DD-PBE0 on HSE06 geometries gives Cl on O's site next to N on O's site in monoclinic ZrO2 in P21/c (charge +1, spin 1/2, on the O site with 3 Zr at a mean 2.09 Å and the O site with 3 Zr at a mean 2.09 Å, about C1 symmetry, nucleus: Zr with 5 O at 2.04 to 2.24 Å, 1 N at 2.16 Å and 1 Cl at 2.63 Å, 2.16 Å from the atom with the most spin) (remark: this charge is never the stable one; the isotropic part lacks core polarization) an axial hyperfine parameter b of ⁹¹Zr (defined by A∥ = a + 2b) of -0.75 MHz.
HSE06 on r²SCAN+rVV10 geometries gives Hf₀.₅Zr₀.₅O₂ + 12.5 at.% Tm (cation basis), orthorhombic Pbca, antipolar, with 3.12% of O sites empty to balance the dopant charge (zero pressure, one Hf₁₄Zr₁₄Tm₄O₆₂ SQS) (remark: not checked against measurements; 4f levels left out) an offset of the highest occupied level from that of the polar Pca2_1 phase, aligned at the anions of -0.08 eV and a CBM relative to the polar Pca21 phase's CBM, anion-aligned of -0.08 eV.
HSE06//r²SCAN+rVV10 predicts that the removal of one surface atom as GeBr2(g) on Ge(100)-(2×1) passivated with one H per dimer atom, in which 6.3 H/nm² have been swapped for Br (periodic surface cell, 1.28 nm² in area) (remark: not checked against measurements; an upper bound) has a ΔE_removal at the most favorable site found, with any ligands drawn from the surface of 3.22 eV.
r²SCAN+rVV10 with HSE06 band edges + a polaron self-interaction correction predicts that Gd on Cd's site in Mg3CdTe4 in P-43m (an ordered alloy, in the growth that favours it most, with chemical potentials relative to the elements of -2.64 eV for Gd and 0 eV for Cd) (remark: the guest's 4f shell is frozen; not checked against measurements) has a defect formation energy at the valence band maximum (q = 0) of 2.25 eV.
HSE06 predicts that Al_Si–As_Si in low quartz (silica) (overall spin moment 1 μB when the defect charge is +1, 0 μB when it is 0) has a donor level (+1/0) above E_v of 0.45 eV and a donor level (+1/0) below E_c of 7.38 eV.
ωB97M-V/SMD//B3LYP-D4 with no outer waters predicts that [Fe(C₆H₅O₂)(H₂O)₄]+ (solvent: water) (octahedral, quintet, ligand bound by 1 phenolic O and 1 phenolic OH, protonated at coordinated phenolic O; ligand, in any protonation state: catecholate) has a Wiberg bond order between Fe and the ligand's phenolic O of 0.31, a Wiberg bond order from Fe to the ligand's phenolic OH of 0.10, a lowest Fe–H2O bond order (Wiberg) of 0.14 and a max Wiberg BO for Fe–aqua bonds of 0.16.
RPBE on rescaled rev-vdW-DF2 geometries predicts that S diffusion toward the bulk at the Si-terminated CoSi₂(111) surface (starting at the energetically preferred surface site and ending at the preferred site in the first 2.58 Å below the surface, 2.0 S atoms/nm²) (remark: not checked against measurements; the thin clean slab is slightly more stable with its upper planes slid; a lower route may have been missed; the saddle leads to a state with a displaced host atom) has a ZPE-uncorrected overall barrier of 4.50 eV.
r2SCAN predicts that a Ga atom (bonded to 4 O; 2.41 Å from the defect) at an O vacancy holding one H (charge -1; as H on metal; the missing O was bonded to 3 Ga; nearest metals Ga at 1.4 Å, Ga at 1.9 Å, Ga at 2.0 Å, Ga at 3.2 Å and Ga at 3.5 Å) in a-InGaO (In:Ga = 1:5) (remark: not checked against measurements; a learned potential made the glass; metals trap two of the electrons, and in HSE06 such forms are almost never as stable as charge +1; without the cell's charged background, about 0.2 eV higher per unit of positive charge; with the core hole its sign may differ) has a Ga 1s XPS binding energy shift (initial-state approximation) referenced to the mean of all Ga sites in the defect-free film of 0.39 eV and a change in the atom's initial-state Ga 1s binding energy on introducing the defect of 0.04 eV.
r²SCAN+rVV10 predicts that a surface Ta atom (bonded to 10 Ta, and to 2 O of the adsorbate; 0.1 Å above the adsorbate-free surface's top heavy atom) beside intact adsorbed acetic acid on clean Ta(110) (coverage 0.81 × 10¹⁴ cm⁻²) (remark: at best metastable, as a reacted form is lower) has a lower end of the Ta–Ta bond-length range of 2.81 Å, a maximum Ta–Ta bond length of 3.39 Å, a minimum Ta–O bond distance to the adsorbed species of 2.21 Å and a maximum bond length r_max(Ta–O_ads) of 2.42 Å.
binary-encounter-Bethe (BEB) theory on G0W0 levels//ωB97X-D3(BJ) gives gaseous Sn(hmds)(OH) (name: (bis(trimethylsilyl)amido)(hydroxo)tin) (remark: not checked against measurements) a Maxwellian electron-impact ionization rate coefficient at T_e = 2 eV of 1e-15 m³/s, a Maxwellian electron-impact ionization rate coefficient at T_e = 3 eV of 8e-15 m³/s, a Maxwellian electron-impact ionization rate coefficient at T_e = 5 eV of 5.1e-14 m³/s and a Maxwellian electron-impact ionization rate coefficient at T_e = 10 eV of 2.6e-13 m³/s.
harmonic transition-state theory on rev-vdW-DF2 gives the reaction Ni(acac)2* → Ni(CH3C(O)CC(CH3)O)(acac)* + H* on Al/Ni-terminated NiAl(110) precovered with 1.8 CH3CH(CH2)CH3 per nm² (1.64 nm² cell, acac: acetylacetonate) (remark: this method missed its lab check on clean surfaces' barriers; any barrier to entering the layer is left out; may be too fast, as any rise to the separated fragments isn't counted) a log10 of the reactive sticking coefficient at 300 °C, neglecting site blocking by the layer of -5.6.
PBEsol ΔSCF on r²SCAN+rVV10 geometries predicts that a Cl atom (bonded to Al, and to 2 Co of the surface) of intact adsorbed AlMe2Cl on clean Co(0001) (coverage 1.19 × 10¹⁴ cm⁻²) (remark: its lab check passed, but had no case like this; partly dissociated, with a bond stretched by over 18%; at best metastable, as a reacted form is lower) has an E_B(Cl 2p3/2) (E_F = 0, calibrated to one experimental line) of 198.79 eV.
LAK on r²SCAN geometries predicts that an O atom (bonded to 3 Ga; 2.71 Å from the defect) (the higher in coupling of 2 such) at interstitial H (charge -1; as H on metal; nearest metals Ga at 1.6 Å, Ga at 2.3 Å, Ga at 3.0 Å, Ga at 3.1 Å and Ga at 3.2 Å) in amorphous Ga₂O₃ (remark: such values missed their lab check; a learned potential made the glass; usually not the lowest form at this charge) has a C_Q (e²qQ/h) of ¹⁷O of 6.33 MHz.
r2SCAN gives an O atom (bonded to 3 In and 1 Zn; 2.63 Å from the defect) at an O vacancy holding one H (charge +1; as H on metal; the missing O was bonded to 4 In and 1 Zn; nearest metals Zn at 2.1 Å, In at 2.3 Å, In at 2.3 Å, In at 2.5 Å and In at 2.7 Å) in a-InZnO (In:Zn = 2:1) (remark: such values missed their lab check; a learned potential made the glass; the sign means little, as η is near 1) a C_Q (e²qQ/h) of ¹⁷O of 1.13 MHz and a η_Q of 0.94.
a collision-limit estimate on CCSD(T)//PBE0-D3(BJ) gives the gas-phase reaction ScI2 → ScI + I (remark: not checked against measurements; a ground state's spin is unsure; the program warned about an electronic state) a log₁₀ of the upper-bound high-pressure-limit rate coefficient in s⁻¹ at 200 °C of -25.0, a log₁₀ of the upper-bound high-pressure-limit rate coefficient in s⁻¹ at 300 °C of -18.0 and a log₁₀ of the upper-bound high-pressure-limit rate coefficient in s⁻¹ at 400 °C of -13.1.
r²SCAN + one-dimensional multiphonon theory with HSE06 coupling gives the point defect Na_Al in w-aluminum nitride (overall spin moment 1 μB when the defect charge is -1, 0 μB when it is -2) (remark: from an extrapolated curve; other routes probably dominate; such values missed their lab check badly, and real capture can be far faster) a direct multiphonon hole capture cross-section at 300 K, charge state -2 of 5e-19 cm².